First-principles data

Task: estimate the LAK on r²SCAN geometries result for an O atom (bonded to 2 Ga and 1 Zn; 3.23 Å from the defect) at an O vacancy (charge +2; the missing O was bonded to 2 Ga and 2 Zn; nearest metals Ga at 2.0 Å, Zn at 2.4 Å, Ga at 2.8 Å, Zn at 2.9 Å and Zn at 3.3 Å) in amorphous In-Ga-Zn oxide (In:Ga:Zn = 1:4:1) (remark: such values missed their lab check; a learned potential made the glass).
Answer: ¹⁷O C_Q 3.64 MHz

Q: What does HSE06 ΔSCF give for an O atom (bonded to 2 Si at 1.62 to 1.65 Å with an angle of 122°; 2.3 Å from the defect's centre; 3.0 Å into the amorphous SiO2 from the interface at the Si face (0001) of 4H-SiC) at a Si dangling bond (backed by three O) with added Cl (charge 0; 5.0 Å into the amorphous SiO2 from the interface at the Si face (0001) of 4H-SiC) in a stack of SiO₂/4H-SiC stack with (0001) and (000-1) interfaces (remark: atoms' shifts narrowly missed their lab check; one small model of the interface)?
A: The O 1s binding energy shift relative to the average inside the defect-free amorphous SiO₂ is 0.03 eV.

Q: What does RPBE//rev-vdW-DF2 give for Al–Cl bond cleavage in Al(CH₃CH(CH₂)CH₃)3Cl* to give Al(CH₃CH(CH₂)CH₃)3* and Cl* on the Al-terminated (101̄1) surface of Ni₂Al₃ (remark: this method puts whole depositions too far uphill)?
A: The ΔrE for separately adsorbed species is 0.07 eV.

Task: estimate the rev-vdW-DF2 result for the decomposition of adsorbed acetylacetonate into CH₃CCHC(CH₃)O* and O* on Al-terminated NiAl(100) (acac: acetylacetonate) (remark: not checked against measurements).
Answer: ΔrE for separately adsorbed species -0.98 eV

Task: estimate the r²SCAN result for a Ga atom (bonded to 4 O; 3.97 Å from the defect) at interstitial H (charge -1; as a hydroxyl; nearest metals Ga at 2.4 Å, Ga at 2.5 Å, Zn at 2.8 Å, Ga at 2.9 Å and Ga at 3.0 Å) in amorphous Ga-Zn oxide (Ga:Zn = 5:1) (remark: such values missed their lab check; a learned potential made the glass; metals trap two of the electrons; includes a lasting rearrangement of the glass; the sign means little, as η is near 1).
Answer: ⁷¹Ga QCC (C_Q) -8.1 MHz and electric-field-gradient (EFG) asymmetry η 0.97

Q: What does TASK give for the oxygen vacancy with an added hydrogen atom near the interface of SiO₂ deposited on the polar faces of GaN (interface 1 between GaN (Ga face, (0001)) and amorphous SiO₂, 1.2 Å into the SiO₂) (remark: one site in one model; shallow levels aren't counted; the passivant doesn't stay bonded at the defect; includes a wider rearrangement of the stack)?
A: The preferred charge state in the p-type limit (Fermi level at the GaN VBM) is 3 e and the stable charge state for the Fermi level at the GaN conduction band minimum is -1 e.

Q: What does HSE06 give for a nearest-neighbor Na_{Mg}–Hᵢ pair in magnesium oxide (MgO) (Fm3̄m) (charge -1, spin 1/2, about C3v symmetry, nucleus: O with 1 H at 1.95 Å, 5 Mg at 1.98 to 2.17 Å and 1 Na at 2.30 Å, 1.95 Å from the atom with the most spin, mean of 3 alike) (remark: this charge is never the stable one)?
A: The atomic p spin population ρp (PAW sphere) is 0.090 electrons.

Q: What does optB88-vdW//rev-vdW-DF2 give for Ir(acac)2 + O → Ir(acac) + CH₃C(O)₂CHC(CH₃)O, all adsorbed on Ir(100) (acac: acetylacetonate) (remark: the same calculation in rev-vdW-DF2 missed its lab check; the saddle is only one stage's, and another may be higher; the barrier may be too low, as DFT didn't follow the whole path; the barrier may be far too high, as the path may not begin at the reactant's lowest pose; DFT didn't follow the whole path; the saddle is mainly another motion than the bond's breaking)?
A: The activation barrier from reactants adsorbed at infinite separation is 1.22 eV.

Q: What does transition-state theory on HSE06-D3(BJ)//r²SCAN+rVV10 give for the etch step *AsH + HI(g) → I (on 2 Ga) + *AsH-H (HI splitting its H-I bond) on GaAs(100)-(2×2), ending in As dimers with one H each (surface area of 1.28 nm² per cell) (remark: not checked against measurements)?
A: The log10 of the rate of passing over the activation barrier in s⁻¹ per available site, gas reactant at 1 Torr, 25 °C is -0.2, the log10 of the rate of passing over the activation barrier in s⁻¹ per available site, gas reactant at 1 Torr, 250 °C is 1.1, the log10 of the rate of passing over the activation barrier in s⁻¹ per available site, gas reactant at 1 Torr, 600 °C is 1.9, the log10 of the first-order rate constant in s⁻¹ for reaction of the adsorbed reactant at 25 °C is 1.2, the log10 of the first-order rate constant in s⁻¹ for reaction of the adsorbed reactant at 250 °C is 6.2 and the log10 of the first-order rate constant in s⁻¹ for reaction of the adsorbed reactant at 600 °C is 8.8.

Q: What does PBEsol ΔSCF on HSE06 geometries give for an O atom (bonded to 4 Al at 1.84 to 2.20 Å; 4.3 Å from the defect's centre; 3.1 Å into the amorphous Al2O3 from the interface at the Si face (0001) of 4H-SiC) at an O vacancy (charge +2; 5.3 Å into the amorphous Al2O3 from the interface at the C face (000-1) of 4H-SiC) in a stack of Al₂O₃ on (0001) 4H-SiC (remark: atoms' shifts narrowly missed their lab check; one small model of the interface; includes a wider rearrangement of the stack; not converged with the cell's size)?
A: The O 1s core-level shift (CLS) referenced to the same atom in the defect-free cell is 1.52 eV and the initial-state contribution to the O 1s core-level shift relative to the same atom without the defect is 1.76 eV.

Task: estimate the HSE06-D3(BJ)//r²SCAN+rVV10 result for the etch step XeF2(g) → F (on 1 Zn) + XeF (on 1 S) (XeF2 breaking its Xe-F bond) on bare ZnS(110) of the F4̄3m zinc-blende polymorph (surface area of 1.22 nm² per cell) (remark: not checked against measurements).
Answer: adsorption energy of the reactant in the initial state, negative when bound -0.63 eV and reaction energy from the separated reactants to the product -0.53 eV

Q: What does ωB97M-V/C-PCM//B3LYP-D4 give for HF/HCl etching of the Si–O bond of Si(OH)₂–O in the cyclic cluster Si(OH)₂O(SiH₂O)₂ modelling strained SiO₂, in aqueous solution (microsolvated by 3 additional H2O, c(preassociated etchant) = 1 mol/L, associative path) (remark: this method missed its lab check)?
A: The overall free-energy barrier ΔG‡ (25 °C, largest climb from the reactants or any earlier minimum) is 63.3 kJ mol⁻¹ and the lg(k/s⁻¹) per bond from Eyring theory at 25 °C and c(preassociated etchant) = 1 mol/L is 1.7.